r2SCAN on r2SCAN+rVV10 geometries predicts that the adsorbed product of the step InMe3 → InMe2* + Me* on clean (111) surface of platinum (coverage 0.94 per nm²) (remark: the program warned about the relaxation's electronic state; the product may have lower forms) has a work function (WF) of the surface with the adsorbed species of 5.11 eV.

r2SCAN on r2SCAN+rVV10 geometries gives intact adsorbed acetylacetone (enol) on clean (100) surface of copper (coverage 0.99 per nm²) a work function (WF) of the surface with the adsorbed species of 3.95 eV.

r2SCAN on r2SCAN+rVV10 geometries gives reacted GaCl3 (split into Ga (on Si) and 3 × Cl (on Ti)) on clean C54-TiSi2(001) slab (coverage 0.64 per nm²) (remark: the thin slab distorts; the surface is metastable, as it has a lower form; other products may be lower) a work function (WF) of the surface with the adsorbed species of 4.42 eV.

r2SCAN on r2SCAN+rVV10 geometries predicts that reacted SiBr4 (split into Br2Si (on Ir and O) and 2 × Br (on Ir)) on Ir(111)-(2×2) with 0.25 ML of O in fcc sites (coverage 0.98 per nm²) (remark: other products may be lower) has a work function (WF) of the surface with the adsorbed species of 5.48 eV.